Simulation summary

According to DFT-HSE06, the (001) surface of KRuO4 in I41/a (12.6 Å film) (remark: doubtful) has an electron affinity χ of 5.18 eV. According to DFT-PBEsol, the (001) surface of CsC2N5 in C2/c (15.0 Å film) has an electron affinity χ of 2.33 eV. At the WC level, the (010) surface of orthorhombic Rb<sub>2</sub>PdO<sub>2</sub> in Cmc2<sub>1</sub>, no. 36 (22.3 Å thick layer) shows an electron affinity χ of 0.54 eV. At the DFT-r2SCAN level, a two-dimensional crystal of trigonal PbZnTe<sub>2</sub> in P3m1, no. 156 (2-layer) (remark: doubtful) shows an electron affinity χ of 4.21 eV. At the DFT-HSE06 level, a (010) film of SrNiF4 (about 7 Å thick (on the ordered crystal's own axes), with Br for the outermost F) shows an electron affinity χ of 3.85 eV. According to HISS, the (100) surface of RbCuO2 in Cmcm (4.9 Å film) has an electron affinity χ of 1.03 eV. At the DFT-PBEsol level, the (010) surface of orthorhombic Mg<sub>3</sub>S<sub>2</sub>Se in Immm, no. 71 (10.6 Å thick layer) shows an electron affinity χ of 2.93 eV. At the HISS level, the (010) surface of orthorhombic RbAu<sub>2</sub>PSe<sub>4</sub> in I222, no. 23 (4.0 Å thick layer) shows an electron affinity χ of 2.83 eV. According to r²SCAN+D3(BJ), the (101) surface of tetragonal ordered Rb<sub>2</sub>S<sub>0.5</sub>Se<sub>0.5</sub> in P4/mmm, no. 123 (18.0 Å thick layer) has an electron affinity χ of 0.82 eV. At the DFT-r2SCAN level, the (001) surface of monoclinic AgBO<sub>2</sub> in C2/c, no. 15 (5.7 Å thick layer) shows an electron affinity χ of 3.95 eV. According to DFT-HSE06, the (110) surface of Mn2Ag2AlS6 in C2/m (9.7 Å film) (remark: doubtful) has an electron affinity χ of 5.49 eV. At the DFT-HSE06 level, the (11-20) surface of rhombohedral Mg<sub>2</sub>Pb<sub>3</sub>S<sub>4</sub>Se in R-3m, no. 166 (4.0 Å thick layer) shows an electron affinity χ of 2.59 eV.